Computed values

## Gd2B3C2 (Cmmm), (010) surface, 20.5 Å film
PBEsol results
work function: 5.33 eV

## Mg$_{7}$In (C2/m)
PBEsol results
density of states within about 0.4 eV of the Fermi level: 0.419 states/eV per atom

## Ir$_{2}$Co$_{3}$ (P$\bar{6}$m2), substitutional Ni on the Ir site (site 1 of 2), 25% Ni doping
PBEsol results
density of states within about 0.4 eV of the Fermi level: 1.213 states/eV per atom
spin polarisation near the Fermi level: -16.95 %
net spin moment of the cell: 10.73 μB
largest spin moment on one atom: 1.715 μB

## Ca$_{2}$GdO$_{3}$ (C2/m), substitutional Hf on the Ca site, sublattice concentration 1/8
PBEsol results
substitution energy: 1.41 eV

## Mg$_{3}$Y$_{3}$CuSi$_{2}$ (10$\bar{1}$0) surface (P$\bar{6}$2m), film 6.2 angstroms in thickness
PBEsol results
theoretical band gap: 0.00 eV

## SC16 GaAs (Pa-3), P substituting for Ga, 1 in 16
TM results
remark: doubtful: it includes the strain energy of another functional's geometry
substitution energy: 1.46 eV

## Ca$_{3}$RhGa$_{3}$Ge$_{2}$ (P$\bar{6}$2m)
PET-OMAD-S (machine-learned potential) results
lowest optical phonon at the zone centre (negative if imaginary): 106.2 cm⁻¹

## MgSnP (P4/nmm), (100) surface, 8.8 Å film
LDA results
remark: doubtful
density of states within about 0.2 eV of the Fermi level: 0.299 states/eV per atom

## Cs3Rb2CuSb2 (R-3m), (11-20) surface, 12.5 Å film
r²SCAN results
surface energy: 0.28 J/m²

## Eu2PtCuAl4 (Pm)
HSE06 results
magnetic moment: 1.84 μB per atom

## CsTlF2 (C2/m), (010) surface, 8.3 Å film
HSE06 results
ionization energy: 5.87 eV

## Cu$_{3}$InP$_{2}$O$_{8}$ (C2/m)
MACE-MPA-0 (machine-learned potential) results
formation energy: -1.59 eV per atom